Calculated properties

With DFT-HSE06, we obtain for Sc3Zn2Ga [P-3m1] (+1.6% biaxial strain in the (0001) plane) (remark: without LO-TO splitting) a highest Γ-point phonon frequency of 234 cm-1.